First-principles data

Y3Rh7Ge4 (C2/m) by r2SCAN → yttrium 4d occupation number per atom 2.0, mean energy of the filled yttrium 4d states measured from the Fermi level -2.75 eV, rhodium 4d occupation number per atom 8.4, mean energy of the filled rhodium 4d states measured from the Fermi level -2.56 eV, germanium 4s occupation number per atom 1.3, mean energy of the filled germanium 4s states measured from the Fermi level -9.48 eV
RaGeF<sub>6</sub> (R-3) by r2SCAN → ΔH<sub>f</sub> -3.35 eV per atom
Y<sub>11</sub>Mg<sub>9</sub>Cu<sub>4</sub> (Cmmm) by r2SCAN → nearest-neighbour bond length d(Y–Cu) 2.84 angstrom, nearest-neighbour bond length d(Mg–Cu) 3.09 angstrom, nearest-neighbour bond length d(Y–Mg) 3.22 angstrom
Mg<sub>2</sub>Pd<sub>3</sub>Cu (P4/mmm) by r2SCAN → average interband ε₂ between 800 and 2500 nm 35
Hf5Fe4Co (P4/mmm) by r2SCAN → hafnium 5d occupation number per atom 3.2, mean energy of the filled hafnium 5d states measured from the Fermi level -2.40 eV, iron 3d occupation number per atom 6.9, mean energy of the filled iron 3d states measured from the Fermi level -1.62 eV, cobalt 3d occupation number per atom 7.8, mean energy of the filled cobalt 3d states measured from the Fermi level -2.39 eV
SrCaPd4In2 (P-6m2) by r2SCAN → absolute value of the nuclear quadrupole coupling constant of calcium 2.45 MHz, max. NQR freq. (Ca) 0.525 MHz, V<sub>zz</sub>(In) 18.9 ×10²¹ V/m², quadrupole asymmetry parameter for indium 0.00, absolute value of the nuclear quadrupole coupling constant of indium 352 MHz, max. NQR freq. (In) 58.7 MHz
MnAl<sub>2</sub> (Cmmm) by r2SCAN → real permittivity ε′ at 633 nm 0.64, imaginary part of the dielectric function at 633 nm 31
AgGe3Te4 (Pm) by r2SCAN+rVV10 → bare intraband plasma frequency ħω_p 3.74 eV, lowest bare plasma energy over all polarisations 3.43 eV, lowest-energy plasmon 16.39 eV, opaque-surface solar absorptance α<sub>sol</sub> 39 %, visible light transmittance of a 10 nm film 12 %, width of the hyperbolic frequency range 0.00 eV
RbNaAgCl3 (P21/m) by r2SCAN+rVV10 → hole mass along the b-axis 1.3 m₀
Sr<sub>2</sub>YbNbO<sub>6</sub> (P2<sub>1</sub>/c) by r2SCAN → theoretical direct band gap 1.05 eV, theoretical band-gap energy (incl. SOC) 0.81 eV
Zr<sub>2</sub>PTe (R3m) by r2SCAN (remark: metallic, and in good metals electrons carry most of the heat) → Pugh ratio (K/G) 1.74, v<sub>l</sub> 5.39 km s⁻¹, shear sound velocity 3.07 km s⁻¹, average sound velocity 3.41 km s⁻¹, Debye temperature 365 K, minimum lattice thermal conductivity 0.83 W/m-K
YAu<sub>5</sub> (P-62m) by r2SCAN → unscreened plasma frequency 5.71 eV, rms band velocity at the Fermi level 6.87 ×10⁵ m/s, ρ<sub>0λ</sub> product 13.0 ×10⁻¹⁶ Ω m², lowest plasma frequency ω<sub>p</sub> 5.10 eV, maximum Drude plasma frequency 6.77 eV, ρλ product along the best axis 10.2 ×10⁻¹⁶ Ω m²